First-principles data

gaseous Fe(CO)4 was studied in ωB97X-D3(BJ), where its net dipole moment equals 1.17 D.
Within RPBE//r2SCAN+rVV10, the removal of one surface atom as GaBr3(g) on initially clean amorphous InGaZnO₄ after adsorption of 3.4 HBr/nm² (1.16 nm² supercell) (remark: not checked against measurements; a rebuilt layer, which a real surface needn't reach; an upper bound; one patch of a glass that a learned potential made) is found to have a lowest-energy removal cost among the sites examined, any ligands taken off the surface of 3.64 eV.
Within a collision-limit estimate on ωB97M(2)//PBE0-D3(BJ), the gas-phase reaction Se(iPr)Cl → SeCl + iPr (remark: not checked against measurements) is found to have a maximum possible log10 k∞ at 200 °C, k∞ in s⁻¹ of -9.7, a maximum possible log10 k∞ at 300 °C, k∞ in s⁻¹ of -4.7 and a maximum possible log10 k∞ at 400 °C, k∞ in s⁻¹ of -1.2.
the SnCl⁺ + I + 2e⁻ channel in electron ionization of gaseous SnClI was studied in CCSD(T)//ωB97X-D3(BJ) (remark: not checked against measurements), where its 0 K thermochemical limit for the reaction equals 9.81 eV.
the gas-phase ion-pair dissociation e⁻ + PbOCl₂ → PbOCl⁺ (rearranged) + Cl⁻ + e⁻ was studied in PBE0-D3(BJ)//ωB97X-D3(BJ) (remark: not checked against measurements), where its 0 K thermochemical limit for the reaction equals 6.48 eV.
an adatom of Au on free-standing monolayer h-BN was studied in r2SCAN+rVV10, where its q at EF = E_VBM + Eg/2 equals 0.00 e.
perovskite SrTiO3 with 1 Ba for Sr in 4 formula units ((001) film at -1% biaxial strain, space group P4mm, pseudocubic axes a ≤ b, single domain at 0 K and fixed strain) was studied in r2SCAN+rVV10 with PBEsol's Born charges and ε∞ (remark: this method missed its lab check; for one orientation of the dopants; the cell is polar, so this may be a frozen ferroelectric's response; r2SCAN+rVV10 missed a lab check of how strain shifts anatase's soft mode; omits the quantum motion that keeps real SrTiO3 non-polar), where its polarisation response to a 1 MV/cm field normal to the film, in the more polarisable sense equals 6.45 μC/cm2 and its volumetric energy storage density (ESD) at 1 MV/cm across the film thickness in the softer bias polarity equals 3.57 J/cm³.
Within HSE06 hybrid DFT, interstitial tantalum in α-SnO (remark: a lower state may be missing; a charge may not be stable; this method missed its lab check) is found to have a maximum stable charge state of 3 e.
A surface Ru atom (bonded to 9 Ru, and to Al and C of the adsorbate; 0.1 Å above the adsorbate-free surface's top heavy atom; one of 2 alike) beside intact adsorbed AlHMe2 on adsorbate-free Ru(0001) (adsorbed at a surface density of 0.99 × 10¹⁴ per cm²) was studied in PBEsol ΔSCF on r2SCAN+rVV10 geometries (remark: its lab check passed, but had no case like this; at best metastable, as a reacted form is lower), where its Ru 3d5/2 XPS peak position on a Fermi-referenced binding-energy scale calibrated with one measured line equals 279.72 eV and its Ru 3d5/2 core-level shift with respect to the substrate line equals -0.28 eV.
Within ωB97M-V//ωB97X-D3(BJ), the gas-phase dissociation Hf(OtBu)3⁺ → Hf(OtBu)2⁺ + OtBu (remark: not checked against measurements) is found to have a dissociation energy D_0 of 5.33 eV.
Within PBE0-D3(BJ), the gas-phase reaction AlH2Br → AlH2 + Br (remark: not checked against measurements) is found to have a reaction enthalpy ΔrH at T = 298 K of 422.2 kJ mol⁻¹ and an entropy of reaction at 298 K and 1 bar of 124 J/(mol K).
Oxygen-site silicon in ferroelectric orthorhombic HfO₂ (at the 4a Wyckoff position with 3 Hf + 1 O neighbours, average distance 2.21 Å) was studied in DD-RSH-CAM (remark: a further charge may be stable), where its maximum stable charge state equals 6 e and its lowest value of q among the stable charge states equals -2 e.
SiH3 adsorbed on Rh(111) precovered with 6.0 Cl per nm² (1.01 nm² cell) was studied in rev-vdW-DF2 (remark: a bond is so stretched that an adsorbate may be little more than its pieces; an adsorbed state may be short-lived), where its net charge of the adsorbed species by Bader analysis equals 0.95 e, its adsorption-induced work function shift Δφ equals -0.02 eV and its harmonic ν_max of the adsorbate equals 2173 cm-1.
the hcp Ru(0001)/Os₂Al₃-type Ru₂Al₃(110) interface (bottom-to-top order, 15:3 surface-cell match, maximum strain 1.8%, 25° twist between close-packed rows of successive crystals) was studied in r2SCAN meta-GGA (remark: an idealized interface), where its interfacial layer separation between the bottom Ru and the top Ru₂Al₃ equals 2.29 angstrom, its shortest Ru-Al distance between the lower Ru and the upper Ru₂Al₃ equals 2.45 angstrom and its shortest Ru-Ru distance (between the lower Ru and the upper Ru2Al3) equals 2.43 Å.
Within ωB97M-V//r2SCAN+rVV10, the reaction Si-H* + Si(nPr)(OMe)3 → Si-OMe* + SiH(nPr)(OMe)2 (Si(nPr)(OMe)3 = trimethoxy(propyl)silane) on H-terminated Si(100)-(2×1), one H per surface dimer atom (surface cell area 1.18 nm²) (remark: not checked against measurements) is found to have a reaction energy from the separated reactants to the adsorbed products of -0.20 eV, a reaction energy including product desorption, relative to the separated reactants of 0.32 eV and a desorption energy of the gaseous by-product of 0.52 eV.
the gas-phase reaction TaMeF4 → TaMeF3 + F was studied in ωB97M-V//PBE0-D3(BJ), where its bond dissociation enthalpy at 298 K equals 586.0 kJ mol⁻¹, its reaction Gibbs free energy at 298 K and 1 bar equals 542 kJ mol⁻¹, its reaction Gibbs free energy at 500 K and 1 bar equals 510 kJ mol⁻¹ and its reaction Gibbs free energy at 700 K and 1 bar equals 479 kJ mol⁻¹.
Within HSE06-D3(BJ)//r2SCAN+rVV10, the reaction O-SiH3* + O3 → O-SiH2(OOOH)* (oxidant's insertion; following O-H* + SiH3(NiPr2) → O-SiH3* + HNiPr2; the grafted Si is bonded to one O of the surface) on α-cristobalite SiO2(101) with 4.9 single silanols per nm² (1.63 nm² cell) (remark: not checked against measurements; one determinant describes ozone poorly) is found to have an activation energy from the adsorbed state of 0.40 eV, an apparent activation energy (TS relative to the separated reactants) of 0.18 eV, a barrier for the reverse reaction of 4.14 eV and an overall activation energy, largest rise from any state to a later one of 0.40 eV.
Within optB88-vdW//rev-vdW-DF2, the reaction C2H5* → CH3* + CH2* on Si-terminated NbSi2(10-12) (remark: the same calculation in rev-vdW-DF2 missed its lab check; the surface itself rearranges) is found to have a transition-state energy relative to the adsorbed reactant of 1.87 eV.
Within r2SCAN+rVV10, one NO molecule in OSG (SiCOH) with a Si-CH₂-Si to Si-O-Si ratio of 1:3 (Si₃₂C₁₆O₄₈H₃₂ cell) (static, min.-energy site, 1 cell, d(center–nearest atom) = 2.93 Å in pristine glass, min. contact d(N···O) = 2.76 Å) (remark: the glass is a bond-switching model; the search can miss sites where the gas takes an electron or reacts) is found to have a highest harmonic vibrational wavenumber of the guest in the rigid glass of 1980 cm-1, a rigid-host harmonic frequency ω of guest mode 2 (in descending order of frequency) of 180 cm-1, a rigid-host harmonic frequency ω of guest mode 3 (in descending order of frequency) of 100 cm-1, a 4th highest harmonic frequency of the guest (host atoms fixed) of 90 cm-1, a 5th highest harmonic frequency of the guest (host atoms fixed) of 50 cm-1 and a 6th highest harmonic frequency of the guest (host atoms fixed) of 50 cm-1.
Within r2SCAN+rVV10, the band of the bend of OH bonded to three La (the highest in wavenumber of 6 such; one mode per cell) on hydroxylated hexagonal La2O3(0001), with 10.0 OH per nm² (1.2 nm² cell) (remark: such values missed their lab check in r2SCAN+rVV10; one of several forms of this termination) is found to have an ω_harm of 1093 cm-1 and a harmonic vibrational frequency upon H-to-D isotopic substitution of 777 cm-1.
a free-standing (100)-oriented anatase TiO₂ film (I41/amd, 8 cation layers thick) (2 by 1 cell, each surface having taken up 4 H₂O for every 72 Å²) was studied in r2SCAN+rVV10 (remark: not checked against measurements), where its bulk-referenced out-of-plane strain between cation planes 1 and 2 (labeled from the surface, two-face average) equals -3.0 %, its bulk-referenced out-of-plane strain between cation planes 2 and 3 (labeled from the surface, two-face average) equals 2.5 %, its bulk-referenced out-of-plane strain between cation planes 3 and 4 (labeled from the surface, two-face average) equals -1.2 % and its bulk-referenced out-of-plane strain between cation planes 4 and 5 (labeled from the surface, two-face average) equals 1.3 %.
the reaction ScCp2Cl(g) + 11/2 [AlH(CH3)2]2(g) → Al3Sc(s) + 2 AlCp(g) + 5 Al(CH3)3(g) + AlCl(g) + 2 H2(g) + 7 CH4(g) was studied in RPBE//rev-vdW-DF2 (remark: this method missed its lab check, putting depositions too far uphill), where its electronic contribution to the reaction energy equals 1.91 eV, its reaction free energy ΔG(T = 200 °C, pi = 1 bar for each gas) equals -4.42 eV, its reaction free energy ΔG(T = 300 °C, pi = 1 bar for each gas) equals -5.73 eV and its reaction free energy ΔG(T = 400 °C, pi = 1 bar for each gas) equals -7.02 eV.
Within DD-PBE0 on r2SCAN geometries, one additional In atom in an amorphous SiO₂ network carrying one OH group per six Si atoms (charge q = +1, EF − E_VBM = Eg/2, mean of the per-cell minimum-energy sites) (remark: not checked against measurements; the glass is a bond-switching model) is found to have an E_sol vs. isolated In atom of -2.71 eV.
the second transition state in the aqueous cleavage of the Ga-O bond of Ga(OH)2(H2O)-OIn(OH)2(H2O) (a cluster model of an oxide of In, Ga, Zn or Sn, such as IGZO or ITO) by HF2⁻ (3 further explicit waters, etchant at 1 mol/L, a path on which the metal first binds the new group; at this point: Ga-F forms) was studied in ωB97M-V/SMD//B3LYP-D4, where its Ga(central)–O(leaving) Wiberg index equals 0.50, its q_IAO(central Ga) equals 1.36 e, its IAO charge on the leaving O equals -0.86 e and its WBI(Ga–F, forming) equals 0.13.